Relaxed structures from a DFT study of Na on Zn's site at the Se core of the 30° Shockley partial in ZnSe (F-43m)

They can include metastable forms and reference structures, such as a clean host or a free molecule. Learned potentials proposed many of the starting structures, and made any amorphous part.

The defect in the dipole's cell (NaSe288Zn287, charge -1), relaxed in r2SCAN:
576
Lattice="21.4935 -19.6491 0.9503 20.2659 19.6491 -1.1305 0 0 16.0278" pbc="T T T"
Se 11.005 9.381 -0.544
Zn 27.239 10.262 -0.513
Se 27.236 12.681 -0.471
Se 15.682 6.1 -0.389
Zn 24.952 6.978 -0.408
Se 17.984 9.378 -0.379
Se 24.936 9.412 -0.424
Zn 13.327 10.175 -0.444
Zn 20.297 10.205 -0.373
Se 13.355 12.656 -0.437
Zn 15.686 13.456 -0.362
Zn 22.628 13.498 -0.375
Zn 22.715 3.687 -0.271
Se 22.662 6.132 -0.35
Zn 17.988 6.915 -0.35
Se 20.31 12.657 -0.348
Se 22.653 15.941 -0.299
Zn 18.074 16.755 -0.261
Se 25.25 -0.421 -0.073
Zn 20.603 0.405 -0.095
Zn 27.49 0.469 -0.09
Zn 13.61 0.348 -0.043
Se 16.165 -3.697 0.137
Zn 18.445 -2.868 0.074
Zn 25.426 -2.88 0.117
Se 30.204 -3.625 0.23
Se 13.925 -6.979 0.326
Zn 30.187 -6.132 0.321
Zn 11.56 -2.877 0.335
Zn 9.296 -6.155 0.56
Zn 32.555 -2.919 0.574
Se 9.279 -3.757 0.653
Se 37.228 -3.726 0.664
Zn 4.718 -2.853 0.772
Se 39.68 -0.432 0.816
Se 4.712 -0.412 0.947
Se 32.766 -0.421 0.857
Zn 37.407 0.408 0.86
Zn 9.407 0.228 1.036
Zn 2.476 0.436 0.999
Se 37.576 2.855 1.06
Zn 5.113 3.675 1.196
Zn 33.082 3.794 1.205
Se 9.802 2.748 1.338
Se 33.067 6.206 1.275
Zn 30.742 0.67 1.405
Zn 7.51 6.911 1.397
Se 30.752 3.034 1.454
Se 12.157 6.037 1.521
Zn 28.411 7.034 1.463
Se 28.409 9.452 1.478
Zn 26.094 13.521 1.545
Zn 12.148 3.514 1.561
Se 26.13 6.161 1.591
Zn 14.468 6.87 1.6
Se 14.489 9.354 1.566
Se 21.466 9.394 1.628
Zn 16.807 10.173 1.621
Zn 23.773 10.234 1.587
Se 16.836 12.641 1.641
Se 23.777 12.673 1.618
Se 16.945 2.844 1.707
Se 23.897 2.86 1.741
Zn 19.235 3.663 1.736
Zn 26.156 3.73 1.663
Se 19.182 6.119 1.66
Zn 21.482 6.946 1.652
Zn 19.16 13.47 1.661
Se 19.203 15.927 1.735
Zn 21.534 16.772 1.718
Se 14.88 -0.435 1.948
Se 21.79 -0.42 1.923
Se 28.71 -0.406 1.938
Zn 17.137 0.392 1.897
Zn 24.062 0.417 1.911
Se 24.229 -16.761 2.116
Zn 19.637 -15.949 2.136
Se 19.635 -3.686 2.085
Se 26.641 -3.671 2.141
Zn 14.975 -2.871 2.132
Zn 21.928 -2.871 2.075
Se 19.702 -13.498 2.207
Se 26.651 -13.498 2.227
Zn 22.029 -12.675 2.187
Se 22.044 -10.217 2.206
Zn 17.418 -9.392 2.245
Zn 24.366 -9.41 2.222
Se 17.39 -6.954 2.221
Se 24.357 -6.944 2.184
Zn 19.69 -6.133 2.171
Zn 26.675 -6.148 2.231
Zn 28.962 -2.895 2.19
Zn 15.126 -12.647 2.293
Se 15.109 -10.22 2.328
Se 29.012 -10.245 2.314
Se 31.352 -6.952 2.345
Zn 12.761 -6.159 2.341
Se 12.724 -3.753 2.311
Zn 31.337 -9.449 2.395
Zn 10.463 -9.391 2.491
Se 10.452 -6.978 2.547
Zn 33.688 -6.188 2.512
Se 33.732 -3.703 2.58
Zn 8.15 -2.806 2.649
Zn 36.087 -2.91 2.671
Se 5.836 -3.704 2.755
Zn 40.831 0.417 2.841
Se 36.228 -0.442 2.851
Zn 6.024 0.356 2.89
Zn 33.988 0.458 2.884
Se 8.238 -0.45 3.024
Se 1.338 -0.419 2.992
Zn 36.475 3.707 3.076
Se 6.255 2.841 3.197
Se 34.147 2.883 3.187
Zn 31.913 7.025 3.298
Zn 8.664 3.493 3.353
Se 8.665 6.034 3.394
Zn 29.553 3.831 3.474
Se 29.591 6.235 3.453
Zn 10.983 6.861 3.503
Se 11 9.362 3.46
Zn 27.243 10.27 3.494
Se 27.243 12.692 3.536
Se 13.425 2.79 3.613
Se 15.682 6.098 3.615
Zn 24.954 6.982 3.599
Se 17.986 9.379 3.627
Se 24.94 9.418 3.584
Zn 13.323 10.165 3.561
Zn 20.299 10.207 3.633
Se 13.352 12.648 3.569
Zn 15.683 13.452 3.645
Zn 22.636 13.502 3.631
Se 27.334 2.894 3.671
Zn 15.714 3.626 3.687
Zn 22.718 3.69 3.736
Se 22.664 6.135 3.657
Zn 17.989 6.916 3.655
Se 20.316 12.661 3.659
Se 22.671 15.948 3.706
Zn 18.073 16.752 3.747
Se 11.449 -0.528 3.829
Se 20.437 2.854 3.753
Se 18.333 -0.421 3.916
Se 25.254 -0.421 3.93
Zn 20.606 0.407 3.91
Zn 27.493 0.471 3.915
Zn 13.654 0.31 3.956
Se 20.756 -16.778 4.135
Zn 23.097 -15.948 4.121
Se 16.167 -3.695 4.141
Se 23.126 -3.683 4.091
Zn 18.449 -2.868 4.08
Zn 25.428 -2.879 4.122
Se 23.166 -13.487 4.192
Zn 18.568 -12.67 4.218
Zn 25.503 -12.684 4.222
Se 18.573 -10.225 4.241
Se 25.525 -10.212 4.233
Zn 20.886 -9.403 4.209
Se 20.868 -6.951 4.176
Zn 16.219 -6.129 4.227
Zn 23.176 -6.141 4.179
Se 30.203 -3.625 4.237
Se 16.25 -13.504 4.281
Zn 13.95 -9.4 4.343
Zn 27.855 -9.418 4.299
Se 13.928 -6.978 4.338
Se 27.861 -6.934 4.251
Zn 30.186 -6.132 4.328
Zn 11.575 -2.851 4.337
Se 11.632 -10.206 4.478
Zn 9.296 -6.124 4.568
Se 9.278 -3.721 4.639
Zn 32.554 -2.92 4.581
Se 37.227 -3.729 4.671
Zn 4.737 -2.847 4.778
Se 39.672 -0.435 4.832
Se 4.805 -0.401 4.913
Se 32.765 -0.422 4.865
Zn 37.401 0.409 4.872
Zn 2.543 0.425 4.986
Se 37.575 2.856 5.07
Zn 5.116 3.675 5.187
Zn 33.081 3.792 5.212
Se 33.067 6.204 5.283
Zn 30.741 0.67 5.413
Se 9.889 2.765 5.415
Zn 7.513 6.903 5.364
Se 30.751 3.033 5.462
Se 12.179 6.079 5.53
Zn 28.413 7.04 5.469
Se 28.412 9.458 5.484
Zn 12.203 3.585 5.576
Se 26.133 6.166 5.598
Zn 14.493 6.89 5.609
Se 14.497 9.369 5.574
Se 21.47 9.4 5.635
Zn 16.816 10.183 5.627
Zn 23.777 10.241 5.594
Se 16.841 12.649 5.648
Se 23.786 12.681 5.625
Zn 26.104 13.528 5.554
Zn 10.24 0.264 5.714
Se 16.95 2.848 5.715
Se 23.901 2.863 5.747
Zn 19.241 3.667 5.743
Zn 26.159 3.734 5.669
Se 19.184 6.123 5.666
Zn 21.484 6.951 5.658
Zn 19.166 13.475 5.667
Se 19.213 15.932 5.74
Zn 21.545 16.778 5.722
Se 21.804 -0.419 5.922
Se 28.708 -0.405 5.945
Zn 17.152 0.396 5.906
Zn 24.073 0.42 5.914
Se 14.894 -0.437 5.965
Se 24.241 -16.766 6.118
Zn 19.636 -15.948 6.147
Se 19.642 -3.688 6.087
Se 26.639 -3.668 6.149
Zn 14.99 -2.874 6.147
Zn 21.933 -2.87 6.08
Se 19.699 -13.497 6.217
Se 26.653 -13.5 6.223
Zn 22.025 -12.673 6.198
Se 22.041 -10.215 6.216
Zn 24.362 -9.407 6.23
Se 17.397 -6.959 6.223
Se 24.355 -6.941 6.193
Zn 19.696 -6.135 6.176
Zn 26.671 -6.144 6.239
Zn 28.96 -2.894 6.197
Zn 15.129 -12.658 6.297
Se 29.013 -10.252 6.306
Se 15.116 -10.233 6.327
Zn 17.422 -9.396 6.25
Se 31.352 -6.957 6.35
Zn 12.764 -6.148 6.35
Se 12.728 -3.735 6.314
Zn 31.338 -9.455 6.399
Zn 10.466 -9.383 6.497
Se 10.455 -6.967 6.548
Zn 33.688 -6.191 6.517
Se 33.732 -3.705 6.586
Zn 36.086 -2.912 6.678
Zn 8.182 -2.841 6.678
Se 5.854 -3.692 6.765
Zn 40.854 0.415 6.838
Se 36.224 -0.443 6.86
Zn 5.998 0.435 6.905
Zn 33.986 0.458 6.892
Se 1.37 -0.414 6.977
Se 8.229 -0.43 6.957
Zn 36.475 3.71 7.086
Se 6.273 2.886 7.197
Se 34.147 2.883 7.195
Zn 31.911 7.026 7.304
Zn 8.68 3.607 7.36
Se 8.662 6.102 7.387
Zn 29.553 3.831 7.481
Se 29.59 6.235 7.459
Zn 10.998 6.875 7.522
Se 11.006 9.374 7.469
Zn 27.246 10.276 7.501
Se 27.249 12.699 7.545
Se 13.446 2.822 7.63
Se 15.689 6.109 7.627
Zn 24.958 6.987 7.605
Se 17.99 9.385 7.634
Se 24.944 9.423 7.59
Zn 13.328 10.172 7.57
Zn 20.303 10.212 7.641
Se 13.355 12.653 7.576
Zn 22.64 13.506 7.639
Se 27.334 2.894 7.679
Zn 15.744 3.64 7.706
Zn 22.723 3.695 7.742
Se 22.668 6.14 7.663
Zn 17.997 6.924 7.664
Se 20.32 12.665 7.665
Zn 15.687 13.455 7.652
Se 22.676 15.952 7.712
Se 11.467 -0.466 7.848
Se 20.444 2.859 7.76
Zn 18.077 16.754 7.751
Se 18.372 -0.424 7.904
Se 25.25 -0.418 7.941
Zn 20.635 0.412 7.911
Zn 27.491 0.471 7.924
Zn 13.709 0.372 7.972
Se 20.764 -16.779 8.14
Zn 23.107 -15.951 8.126
Se 16.183 -3.705 8.143
Se 23.123 -3.68 8.101
Zn 18.459 -2.87 8.083
Zn 25.427 -2.877 8.131
Se 23.17 -13.489 8.196
Zn 18.566 -12.667 8.229
Zn 25.508 -12.687 8.224
Se 25.526 -10.214 8.236
Zn 20.884 -9.4 8.22
Se 20.865 -6.947 8.188
Zn 16.227 -6.138 8.229
Zn 23.174 -6.139 8.189
Se 30.203 -3.624 8.243
Se 16.248 -13.501 8.293
Se 18.57 -10.221 8.253
Zn 13.955 -9.423 8.34
Zn 27.856 -9.421 8.295
Se 13.945 -7.007 8.319
Se 27.862 -6.935 8.253
Zn 30.186 -6.131 8.332
Zn 11.574 -2.852 8.34
Se 11.63 -10.205 8.484
Zn 9.309 -6.129 8.577
Zn 32.554 -2.919 8.587
Se 9.29 -3.718 8.662
Se 37.23 -3.726 8.677
Zn 4.744 -2.841 8.788
Se 39.682 -0.433 8.828
Se 4.817 -0.394 8.909
Se 32.763 -0.421 8.872
Zn 37.409 0.41 8.874
Zn 2.552 0.427 8.986
Zn 9.511 0.276 9.128
Se 37.578 2.856 9.076
Zn 5.125 3.678 9.21
Zn 33.081 3.794 9.219
Se 33.067 6.205 9.288
Zn 30.739 0.671 9.42
Se 9.821 2.782 9.379
Zn 7.506 6.933 9.376
Se 30.751 3.034 9.469
Se 12.166 6.045 9.541
Zn 28.412 7.038 9.476
Se 28.41 9.456 9.49
Zn 12.181 3.523 9.607
Se 26.132 6.165 9.605
Zn 14.476 6.877 9.62
Se 14.494 9.361 9.581
Se 21.471 9.401 9.642
Zn 16.812 10.178 9.635
Zn 23.778 10.24 9.602
Se 23.782 12.679 9.633
Zn 26.098 13.526 9.565
Se 16.965 2.853 9.727
Zn 26.158 3.733 9.677
Se 19.191 6.128 9.673
Zn 21.489 6.953 9.666
Se 16.84 12.646 9.654
Zn 19.164 13.474 9.673
Se 19.211 15.931 9.745
Zn 21.543 16.777 9.726
Se 23.9 2.863 9.756
Zn 19.251 3.674 9.752
Se 14.968 -0.435 9.926
Se 21.795 -0.416 9.942
Zn 17.203 0.4 9.886
Zn 24.066 0.42 9.928
Se 28.707 -0.406 9.953
Se 24.248 -16.764 10.123
Se 19.636 -3.682 10.102
Zn 14.976 -2.872 10.131
Zn 21.929 -2.868 10.091
Zn 19.64 -15.948 10.15
Se 19.702 -13.497 10.223
Se 26.655 -13.494 10.229
Zn 22.029 -12.674 10.203
Se 22.044 -10.215 10.222
Zn 24.366 -9.408 10.236
Se 17.391 -6.952 10.239
Se 24.356 -6.942 10.2
Zn 19.691 -6.13 10.188
Zn 26.674 -6.146 10.244
Se 26.64 -3.67 10.156
Zn 28.961 -2.894 10.203
Zn 15.127 -12.65 10.309
Se 15.111 -10.224 10.343
Se 29.011 -10.229 10.31
Zn 17.418 -9.391 10.261
Zn 12.78 -6.188 10.324
Se 12.747 -3.798 10.277
Zn 31.339 -9.442 10.405
Se 31.353 -6.947 10.355
Zn 10.461 -9.38 10.505
Zn 33.69 -6.184 10.524
Se 10.456 -6.966 10.561
Se 33.734 -3.7 10.592
Zn 36.089 -2.908 10.683
Zn 8.167 -2.825 10.695
Se 5.843 -3.698 10.776
Zn 40.854 0.416 10.839
Se 36.228 -0.44 10.863
Zn 6.034 0.39 10.926
Zn 33.988 0.459 10.897
Se 8.242 -0.455 11.012
Se 1.369 -0.414 10.973
Zn 36.476 3.711 11.091
Se 6.265 2.868 11.21
Se 34.148 2.884 11.201
Zn 31.912 7.026 11.31
Zn 8.663 3.607 11.378
Se 8.654 6.121 11.38
Se 11.611 -0.632 11.487
Zn 29.552 3.831 11.488
Se 29.591 6.235 11.466
Zn 10.991 6.886 11.52
Se 11.006 9.385 11.471
Zn 27.245 10.274 11.507
Se 13.433 2.782 11.64
Se 15.688 6.103 11.631
Zn 24.956 6.984 11.613
Se 17.988 9.382 11.641
Se 24.942 9.419 11.598
Zn 13.329 10.178 11.575
Zn 20.3 10.209 11.647
Se 13.356 12.658 11.582
Se 27.249 12.696 11.551
Zn 22.634 13.504 11.646
Se 27.333 2.893 11.686
Zn 15.71 3.628 11.703
Se 22.666 6.136 11.672
Zn 17.993 6.919 11.668
Se 20.315 12.662 11.672
Zn 15.687 13.457 11.657
Se 22.664 15.949 11.72
Se 20.44 2.856 11.771
Zn 22.72 3.691 11.751
Zn 18.076 16.755 11.756
Se 18.337 -0.416 11.94
Se 25.251 -0.421 11.949
Zn 13.69 0.276 11.933
Zn 20.608 0.408 11.932
Zn 27.491 0.47 11.931
Se 20.765 -16.779 12.145
Zn 23.107 -15.95 12.13
Se 23.123 -3.681 12.109
Zn 18.441 -2.862 12.094
Zn 25.427 -2.88 12.139
Se 23.173 -13.489 12.202
Zn 18.568 -12.667 12.234
Zn 25.512 -12.685 12.233
Se 25.529 -10.212 12.244
Zn 20.885 -9.4 12.226
Se 20.866 -6.948 12.194
Zn 16.213 -6.121 12.241
Zn 23.175 -6.141 12.195
Se 16.161 -3.688 12.155
Se 16.249 -13.5 12.3
Se 18.571 -10.221 12.259
Zn 27.858 -9.417 12.308
Se 13.928 -6.983 12.346
Se 27.863 -6.932 12.262
Zn 30.187 -6.129 12.341
Se 30.204 -3.622 12.25
Zn 11.613 -2.82 12.319
Zn 13.951 -9.402 12.358
Se 11.631 -10.206 12.488
Zn 9.302 -6.096 12.587
Zn 32.556 -2.918 12.594
Se 9.294 -3.695 12.685
Se 37.23 -3.724 12.683
Zn 4.73 -2.842 12.797
Se 39.681 -0.432 12.83
Se 4.793 -0.396 12.922
Se 32.765 -0.42 12.879
Zn 37.408 0.41 12.879
Zn 2.534 0.426 12.991
Se 37.578 2.857 13.082
Zn 5.115 3.674 13.21
Zn 33.081 3.794 13.226
Se 33.067 6.206 13.295
Na 10.016 0.195 13.423
Zn 30.741 0.67 13.427
Se 9.839 2.949 13.394
Zn 7.512 6.922 13.384
Se 30.752 3.034 13.476
Se 12.191 6.114 13.541
Zn 28.411 7.036 13.483
Se 28.41 9.453 13.497
Zn 12.161 3.613 13.568
Se 26.131 6.162 13.612
Zn 14.499 6.907 13.621
Se 14.503 9.383 13.587
Se 21.464 9.393 13.649
Zn 16.82 10.189 13.641
Zn 23.77 10.231 13.607
Se 23.771 12.668 13.64
Zn 26.087 13.51 13.565
Se 16.943 2.846 13.731
Zn 26.157 3.73 13.684
Se 19.18 6.119 13.681
Zn 21.48 6.945 13.673
Se 16.842 12.653 13.662
Zn 19.165 13.477 13.681
Zn 21.537 16.779 13.736
Se 23.899 2.86 13.764
Zn 19.233 3.663 13.758
Se 19.206 15.933 13.753
Se 21.793 -0.42 13.949
Zn 17.126 0.393 13.924
Zn 24.064 0.417 13.934
Se 14.869 -0.433 13.991
Se 28.708 -0.406 13.96
Se 24.237 -16.765 14.131
Se 19.633 -3.684 14.106
Zn 21.926 -2.871 14.097
Zn 19.64 -15.948 14.156
Se 19.704 -13.497 14.229
Se 26.656 -13.497 14.237
Zn 22.031 -12.674 14.209
Se 22.045 -10.216 14.228
Zn 24.368 -9.41 14.244
Se 17.388 -6.951 14.242
Se 24.358 -6.943 14.207
Zn 19.689 -6.131 14.193
Se 26.641 -3.671 14.164
Zn 14.971 -2.868 14.158
Zn 28.961 -2.894 14.211
Zn 15.126 -12.648 14.315
Se 29.013 -10.235 14.322
Zn 17.417 -9.389 14.266
Zn 26.675 -6.148 14.255
Se 12.717 -3.741 14.32
Se 15.11 -10.222 14.351
Zn 31.34 -9.446 14.414
Se 31.354 -6.949 14.364
Zn 12.76 -6.146 14.355
Zn 10.463 -9.386 14.507
Zn 33.69 -6.186 14.532
Se 10.453 -6.973 14.559
Se 33.734 -3.701 14.6
Zn 36.089 -2.909 14.691
Zn 8.134 -2.837 14.736
Se 5.819 -3.719 14.782
Zn 40.844 0.416 14.847
Se 36.229 -0.441 14.869
Zn 33.989 0.459 14.904
Se 1.356 -0.412 14.984
Zn 5.889 0.414 14.993
Se 8.044 -0.48 15.099
Zn 36.476 3.711 15.097
Se 6.244 2.877 15.222
Se 34.148 2.884 15.208
Zn 31.912 7.026 15.318
Zn 8.652 3.636 15.361
Se 8.646 6.134 15.419
Zn 29.552 3.83 15.495
Se 29.59 6.234 15.473
Zn 10.99 6.879 15.529
Se 13.414 2.809 15.623
Se 27.333 2.892 15.693
Zn 15.708 3.626 15.711
Se 20.434 2.853 15.775
Se 11.422 -0.55 15.921
Se 18.331 -0.422 15.94
Zn 23.102 -15.949 16.139
Se 23.123 -3.682 16.114
Se 20.76 -16.779 16.153
Se 23.173 -13.488 16.21
Zn 18.568 -12.667 16.24
Zn 25.515 -12.69 16.242
Zn 20.885 -9.401 16.231
Se 20.865 -6.949 16.199
Zn 16.215 -6.13 16.249
Zn 23.174 -6.141 16.201
Se 16.248 -13.499 16.306
Se 18.571 -10.221 16.264
Se 25.53 -10.217 16.253
Zn 27.862 -9.428 16.321
Se 27.864 -6.94 16.272
Zn 13.947 -9.4 16.363
Se 11.629 -10.205 16.496
